We ran r2SCAN meta-GGA on chlorine substituting for aluminum at the coincidence interface of NiAl(110) with N-terminated wurtzite-type AlN(0001̄) (substitution at the most open Al site, coverage one solute per 0.93 nm², 8 and 11 surface cells matched, relative rotation 12.4°, AlN strained 3.7% and -2.7%) (remark: not checked against measurements; an idealized interface, with no sites tried inside the AlN) and found that its segregation energy from a substitutional site in bulk NiAl (negative if bound) is -2.39 eV.
When substitutional Ru (for Al) at the NiAl(110)‖BLG coincidence interface (substitution at the most open Al site, coverage one solute per 1.04 nm², 9:20 surface-cell coincidence, twist 30°, graphene strained 0.8%/-1.2%) is calculated with r2SCAN+rVV10 (remark: not checked against measurements; an idealized interface, with no sites tried inside the graphene), the segregation energy from a substitutional site in bulk NiAl (negative if bound) is 0.22 eV.